Calculated properties

| Formula | Symmetry | System | Functional | Remark | Result |
|---|---|---|---|---|---|
| F6HPd | #12 | - | PET-MAD-S 1.6 (machine-learned potential) | doubtful: it includes the strain energy of another functional's geometry | E_f -1.22 eV atom⁻¹ |
| Ca2Ga4Sr | #71 | - | r²SCAN-L | - | D(E) averaged from about 0.2 eV below to about 0.2 eV above E_F 0.586 states/eV per atom |
| B4VW | #47 | +2% uniaxial strain along [100] | DFT-HSE06 | - | theoretical E_gap 0.00 eV |
| CdPb2Se4Zn | #6 | - | DFT-r2SCAN | - | m_e* 0.50 m0 |
| Ga7N5P2 | I-4m2 | - | DFT-r2SCAN | - | E_f -0.44 eV atom⁻¹ |
| RhTa | #123 | - | optB88-vdW | - | volume per atom 16.0 Å3/atom |
| WC-type NNb | #187 | - | MS2 | - | D(E) averaged from about 0.2 eV below to about 0.2 eV above E_F 0.092 states/eV per atom |
| Co7Mn | #187 | - | DFT-r2SCAN | doubtful | E_f 0.04 eV atom⁻¹ |
| Ag4Al2Y3 | #12 | - | PET-OMat-S (machine-learned potential) | - | E_f -0.38 eV atom⁻¹ |
| Ag2S3SeSnSr | #1 | - | DFT-HSE06 | - | threshold energy for strong absorption (10 per micrometer) 2.851 eV; optical reflectivity at a wavelength of 589 nm 21.89 %; n at 589 nm 2.758; extinction coefficient at 589 nm 0.021; n at 193 nm 2.326; extinction coefficient at 193 nm 1.699 |
| PtNi3Si2 | P-6m2 | - | SCAN | - | volume per atom 11.6 Å3/atom |
| ordered Hf0.25Zr0.75Se3 | #8 | -1.5% uniaxial strain along [010] | HSE06+D3 | - | theoretical min. direct gap 1.214 eV; energy relative to the unstrained structure 2.165 meV atom⁻¹; uniaxial stress (tension positive) -1.927 GPa |
| RbLi3Ga4H4 | Pm | - | WC | doubtful: it includes the strain energy of another functional's geometry | E_f -0.22 eV atom⁻¹ |
| CoSi2Ti2 | #127 | - | SevenNet-0 (machine-learned potential) | - | volume per atom 13.7 Å3/atom |
| PdPtSi | #38 | -1.5% uniaxial strain along [100] | DFT-PBEsol | - | volume per atom 14.1 Å3/atom |
| Ga4Al2PSb5 | P3m1 | - | DFT-PBEsol | - | E_f -0.13 eV atom⁻¹ |